Simulation summary

According to r²SCAN, Ta9Te8 (space group P1) has an average QTAIM atomic volume of Ta of 16.8 Å³ and an average QTAIM atomic volume of Te of 32.1 Å³.